{"formula": "InAsSe", "sg": "Pbam", "xc": "r2SCAN+rVV10", "formation energy per atom [eV/atom]": -0.4}
{"formula": "cubic U2Ru6B", "sg": "Fm-3m", "xc": "DFT-r2SCAN", "formation energy per atom [eV/atom]": -0.5}
{"formula": "tetragonal AgZn2AlTe4", "sg": "I-4", "xc": "r2SCAN+rVV10", "formation energy per atom [eV/atom]": -0.5}
{"formula": "tetragonal BiIn3Te2", "sg": "I4/mmm", "xc": "DFT-r2SCAN", "formation energy per atom [eV/atom]": -0.3}
{"formula": "trigonal GeSb4Se7", "sg": "P-3m1", "xc": "HSE06+D3", "formation energy per atom [eV/atom]": -0.3}
{"formula": "tetragonal LaBiO2I2", "sg": "P4mm", "xc": "optB86b-vdW", "formation energy per atom [eV/atom]": -2.0}
{"formula": "orthorhombic Ca2Ga2O5", "sg": "Ima2", "xc": "DFT-r2SCAN", "formation energy per atom [eV/atom]": -2.6}
{"formula": "monoclinic CaNdMnTiO6", "sg": "Pc", "xc": "DFT-r2SCAN", "formation energy per atom [eV/atom]": -3.2}
{"formula": "K2NiF4-type Ba2RuO4", "xc": "DFT-r2SCAN", "formation energy per atom [eV/atom]": -2.3}
{"formula": "orthorhombic Ba2GeSe", "sg": "Cmcm", "xc": "r2SCAN+rVV10", "formation energy per atom [eV/atom]": -1.5}
{"formula": "monoclinic Dy2Re2Si2B", "sg": "C2/m", "xc": "DFT-r2SCAN", "formation energy per atom [eV/atom]": -0.7}
{"formula": "weberite-type La3TaO7", "sg": "Cmcm", "xc": "DFT-r2SCAN", "formation energy per atom [eV/atom]": -3.6}
{"formula": "La4Mg3Rh2", "sg": "P2/m", "xc": "DFT-r2SCAN", "formation energy per atom [eV/atom]": -0.5}
{"formula": "orthorhombic Mg2CdSe3", "sg": "Cmc21", "xc": "DFT-r2SCAN", "formation energy per atom [eV/atom]": -1.2}
{"formula": "tetragonal Ca2Pt7GaP3", "sg": "I-4m2", "xc": "DFT-r2SCAN", "formation energy per atom [eV/atom]": -0.9}
{"formula": "hexagonal Ti4N3S", "sg": "P63/mmc", "case": "spin-paired calculation", "xc": "DFT-r2SCAN", "formation energy per atom [eV/atom]": -1.8}